We ran r2SCAN meta-GGA on RhSi<sub>2</sub>Ti<sub>2</sub> (space group C2/m) and found that its plasma frequency is 2.67 eV, its rms Fermi velocity is 2.49 ×10⁵ m/s, its resistivity times mean free path is 19.3 ×10⁻¹⁶ Ω m², its lowest plasma frequency is 2.33 eV, its highest plasma frequency is 3.19 eV and its resistivity times mean free path along best axis is 14.3 ×10⁻¹⁶ Ω m².
When La2Rh3PtSi4 (space group P-4m2) is calculated with r2SCAN meta-GGA, the plasma frequency is 3.88 eV, the rms Fermi velocity is 4.43 ×10⁵ m/s, the resistivity times mean free path is 15.5 ×10⁻¹⁶ Ω m², the lowest plasma frequency is 1.95 eV, the highest plasma frequency is 4.54 eV and the resistivity times mean free path along best axis is 11.4 ×10⁻¹⁶ Ω m².
We ran r2SCAN meta-GGA on HfV2H4 (space group I41/a) and found that its plasma frequency is 3.13 eV, its rms Fermi velocity is 2.64 ×10⁵ m/s, its resistivity times mean free path is 14.4 ×10⁻¹⁶ Ω m², its lowest plasma frequency is 2.83 eV, its highest plasma frequency is 3.27 eV and its resistivity times mean free path along best axis is 13.1 ×10⁻¹⁶ Ω m².
We ran r2SCAN meta-GGA on Bi<sub>2</sub>Rh<sub>2</sub>Sr (space group P2<sub>1</sub>/m) and found that its plasma frequency is 3.50 eV, its rms Fermi velocity is 4.39 ×10⁵ m/s, its resistivity times mean free path is 18.9 ×10⁻¹⁶ Ω m², its lowest plasma frequency is 2.13 eV, its highest plasma frequency is 4.34 eV and its resistivity times mean free path along best axis is 12.8 ×10⁻¹⁶ Ω m².